Simulation summary

NaAlW2O8 [P-3m1] by r2SCAN meta-GGA → computed band gap 5.0 eV